DFT results

Pd20Te7 (R-3); vdW-DF2; D(E) averaged from about 0.4 eV below to about 0.4 eV above E_F 0.434 states/eV per atom
Au2SiTe4 (I-42m), (101)-oriented surface, slab thickness = 15.6 Å; DFT-HSE06; calculated E_g 0.00 eV
BeZnSe2 (Pmc21), (010) surface, 19.8 Å film; DFT-PBEsol; surface energy σ 0.45 J m⁻²
ZrPdAl5 (P4/mmm), Zn_Al center (11-fold site), 1/20 substitution; DFT-PBEsol; D(E) averaged from about 0.4 eV below to about 0.4 eV above E_F 0.373 states/eV per atom
Si2GeSn (P-3m1), Bi_Ge center, 1/8 substitution; DFT (LDA) (remark: doubtful: it includes the strain energy of another functional's geometry); substitutional energy 1.08 eV
Rb2TeCl2Br4 (I4/m), (101)-oriented surface, slab thickness = 18.3 Å; DFT-r2SCAN; EA 3.78 eV
Sr2Ag2Zn (C2/m); HISS; calculated E_g 0.00 eV
Y2Cu4AlGe3 (C222), Sb substituting for Ge (5-fold site), 1 in 9; r²SCAN+rVV10; substitutional energy 0.19 eV
ScSbS3 (P21/m), sheet, 2 monolayers; HSE06+D3(BJ); calculated lowest direct band-gap energy E_dir 1.791 eV
V2WMoSi8 (P2/m), Ti_V center (site 2 of 2), 1/4 substitution; TM (remark: doubtful: it includes the strain energy of another functional's geometry); substitutional energy 0.14 eV
CuAsF5 (C2/c); r²SCAN+D3(BJ) (remark: not the ground state; doubtful); effective mass of electrons 2.91 m0
BaPdGe (P213), (110)-oriented surface, slab thickness = 14.3 Å; DFT-PBEsol; calculated E_g 0.00 eV
Pb5Sn2Se7 (C2/m), P_Se center (site 4 of 4), 1/14 substitution; r²SCAN+rVV10+SOC (remark: doubtful: it includes the strain energy of another functional's geometry); substitutional energy 1.58 eV
Sc4Pd2NiZn (R-3m); DFT-PBEsol; formation energy from the elements -0.65 eV per atom
BaAgI3 (C2/m), neutral V_I center (next to 2 Ag), supercell of 30 atoms; DFT-r2SCAN (remark: doubtful); net magnetic moment of the simulation cell (spin only) 0.970 Bohr magnetons
RbCaBrI2 (P21/m), (010)-oriented surface, slab thickness = 6.9 Å; DFT-HSE06; calculated E_g 4.37 eV